Computed values

According to rev-vdW-DF2, Cl/NbSi2(10-12) (Si-terminated surface) (1.0 Cl/nm², most stable site) (remark: a host atom moved far off its site) has a Cl local vibrational mode (LVM) frequency, lowest of three, host frozen of 122 cm^-1, a Cl local vibrational mode (LVM) frequency, middle of three, host frozen of 179 cm^-1 and a largest of the three chlorine vibration frequencies in the rigid-lattice approximation of 222 cm^-1.